DFT results

monoclinic zirconia, Os-on-Zr substitution (OsZr), net magnetization 3 μB (q = +1), 2 μB (q = 0) / r2SCAN (remark: the host also self-traps holes; such energies were too low in their lab check) / vertical transition energy for radiative hole capture, initial charge state 0: 1.45 eV / vertical optical ionization energy, hole to the valence band, initial charge state +1: 2.95 eV
diamond cubic Si (Fd-3m), Pt on Si's site next to Sn on Si's site, net spin 0 μB at charge +2 and 1 μB at charge +1 / HSE06 (remark: such energies were too low in their lab check) / Eem^vert (e⁻ capture, initial q = +2): 0.95 eV / vertical optical ionization energy, hole to the valence band, initial charge state +2: 0.19 eV
monoclinic hafnium oxide (P21/c, No. 14), Nb–vacancy defect pair (NbHf–VO), oxygen site having 3 hafnium neighbours, mean distance 2.08 Å, excess of spin-up over spin-down worth 1 μB at charge -2 and 2 μB at charge -3, charge -2 relaxed to a metastable form / DD-r²SCAN (remark: a lower electronic state was found; the spin is unsure; such values missed their lab check) / Eem^vert (e⁻ capture, initial q = -2): 0.07 eV / vertical photoionisation energy for electron release from charge state -3: 1.67 eV
alpha-alumina (R-3c, No. 167), Se-on-O substitution (SeO), net magnetization 0 μB (q = +6), 1 μB (q = +5) / HSE06 (remark: it has rearranged away from the named sites; an unsure charge correction; such energies were too low in their lab check) / Eem^vert (e⁻ capture, initial q = +6): 5.50 eV / vertical optical ionization energy, hole to the valence band, initial charge state +6: 2.61 eV